{"formula": "Ni2 Si2 Yb1", "sg": "I4/mmm", "case": "(100)-plane biaxial strain: -0.75%", "xc": "hybrid DFT (HSE06)", "density of states within about 0.2 eV of the Fermi level [states/eV per atom]": 0.488, "energy relative to the unstrained cell [meV/atom]": 1.152, "mean in-plane stress, positive in tension [GPa]": -1.714}
{"formula": "Cr1 Ni4", "sg": "I4/m", "xc": "r2SCAN+rVV10", "density of states within about 0.2 eV of the Fermi level [states/eV per atom]": 1.176}